Simulation summary

1. ZrO<sub>2</sub> (Pca2<sub>1</sub>, #29), polar orthorhombic, shortest axis b and longest a, shear system (110)[001], other five stress components relaxed: r²SCAN stiffness of the softest long-wavelength acoustic wave (at 7.9% shear strain) 5.6 GPa
2. amorphous indium gallium zinc oxide with an atomic ratio of In:Ga:Zn = 1:1:4, hydroxyl's O at interstitial H (charge +1): HSE06 ΔSCF on r2SCAN geometries (remark: a learned potential made the glass; without the cell's charged background, about 0.2 eV higher per unit of positive charge; most sites include a lasting rearrangement of the glass) core-level O 1s binding-energy shift (relative to its element's mean in the defect-free film, mean over 23 sites) 1.45 eV, core-level O 1s binding-energy shift (relative to its element's mean in the defect-free film, lowest of 23 sites) 0.24 eV, core-level O 1s binding-energy shift (relative to its element's mean in the defect-free film, highest of 23 sites) 2.17 eV, core-level O 1s binding-energy shift (relative to its element's mean in the defect-free film, mean over the 4 sites where it's bonded to 1 Ga and 2 Zn) 1.72 eV, core-level O 1s binding-energy shift (relative to its element's mean in the defect-free film, mean over the 6 sites where it's bonded to 1 In and 2 Zn) 1.38 eV, core-level O 1s binding-energy shift (relative to its element's mean in the defect-free film, mean over the 5 sites where it's bonded to 3 Zn) 1.32 eV